Simulation summary

A Fe_Ti center in anatase O2Ti was studied in r²SCAN with HSE06 band edges (remark: less sure for a partly filled d or f shell; a charge may not be stable; the host's gap is unsure; this method missed its lab check), where its (0/+) charge transition level above the VBM equals 1.48 eV, its (0/+) charge transition level below the CBM equals 2.15 eV, its (−/0) charge transition level above the VBM equals 1.55 eV and its (−/0) charge transition level below the CBM equals 2.09 eV. N-doped amorphous In-Zn-O (one N_O, In:Zn = 2:1) (site average) was studied in r2SCAN meta-GGA (remark: a learned potential made the glass; not checked against measurements, and a related check on crystals missed), where its (−/+) charge transition level above the VBM equals 0.76 eV. Within DD-RSH-CAM, Fe on W's site in 2H-WSe2 [P63/mmc] (remark: a less sure level; less sure for a partly filled d or f shell; this method missed its lab check) is found to have a (−/0) charge transition level above the VBM of 0.66 eV, a (−/0) charge transition level below the CBM of 0.85 eV, a (2−/−) charge transition level above the VBM of 1.13 eV and a (2−/−) charge transition level below the CBM of 0.38 eV. Within HSE06 hybrid DFT, an In_Sn-H_i pair in rutile O2Sn [P42/mnm] (most stable geometry for each charge state) (remark: not checked against measurements) is found to have a (0/+) charge transition level above the VBM of 0.25 eV, a rate of change with pressure of ET − EV for the (+1/0) level of -7 meV/GPa and a pressure coefficient of the (+1/0) transition level relative to the conduction band, as depth below the CBM of 62 meV/GPa.